With HSE12, we obtain for AlMo3V3 (P-1) a calculated bandgap of 0.00 eV.

Calculations on Fe3Ni5Pt2 (P4/mmm) with HSE yield a calculated bandgap of 0.00 eV.

With HSE, we obtain for a (001) thin film of CdF6Hf (approximately 8 Å thick, with Cl on the outermost F sites) a calculated bandgap of 5.35 eV.

With GGA-PBEsol, we obtain for the (10-10) surface of YPtNi (P-62m) (17.6 Å film) a calculated bandgap of 0.00 eV.

With DD-r2SCANH+SOC, we obtain for Ag4NbO12Ta3 (Im-3m) a calculated bandgap of 3.57 eV.

Calculations on Au2GeHgS4 (Pmn2_1) with CAM-B3LYP yield a calculated bandgap of 4.32 eV.

With GGA-PBEsol, we obtain for the (100) facet of AlCa6Zn (I4/mmm) (t_film = 7.9 Å) a calculated bandgap of 0.00 eV.

Calculations on HgS2Sn (P-3m1) with HSE yield a calculated bandgap of 0.49 eV.

Calculations on CuGaSTe (Cc) with BEEF-vdW yield a calculated bandgap of 0.65 eV.

With HSE12s, we obtain for the (010) facet of C2Hf4N3Nb (Cm) (t_film = 9.0 Å) a calculated bandgap of 0.00 eV.

Calculations on the (100) facet of Ba8Ca (I4/mmm) (t_film = 12.8 Å) with r2SCAN+SOC yield a calculated bandgap of 0.00 eV.

Calculations on GaIr4MoRh2 (P4/mmm) with r²SCAN yield a calculated bandgap of 0.00 eV.

Calculations on CaOSSr (I4_1md) with PBE0 yield a calculated bandgap of 4.49 eV.

Calculations on the (010) facet of ordered GaP0.6Sb0.4 (Imm2) (t_film = 10.1 Å) with r2SCAN+D3(BJ) yield a calculated bandgap of 0.70 eV.

Calculations on the (001) facet of Br4CsCu2Li (I222) (t_film = 13.5 Å) with HISS+SOC yield a calculated bandgap of 4.50 eV.

Calculations on Pt3S2Se2Te2 (C2/m) with HSE yield a calculated bandgap of 0.00 eV.

With r2SCAN+rVV10, we obtain for a two-dimensional structure of Pt3SSe2Te3 (Cm) (1 monolayer) a calculated bandgap of 1.08 eV.

With r²SCAN, we obtain for the (110) facet of TaW (Fd-3m) (t_film = 6.8 Å) a calculated bandgap of 0.00 eV.

Calculations on the (110) facet of HKS (Pmc2_1) (t_film = 4.1 Å) with rSCAN yield a calculated bandgap of 3.51 eV.

Calculations on ordered Hf0.75Zr0.25O2 (I-42m) with HSE yield a calculated bandgap of 6.12 eV.

Calculations on the (110) facet of InLa3Mg2 (P4/mmm) (t_film = 11.0 Å) with HISS yield a calculated bandgap of 0.00 eV.

With HSEsol, we obtain for the (010) facet of Ga5InMg6 (C2/m) (t_film = 19.3 Å) a calculated bandgap of 0.00 eV.

With DFT-LDA, we obtain for the (100) facet of stannite Ag2CdGeSe4 (t_film = 14.7 Å) a calculated bandgap of 0.48 eV.

With HSE, we obtain for the (101) facet of AgGa2Pt2 (P4/mbm) (t_film = 10.5 Å) a calculated bandgap of 0.00 eV.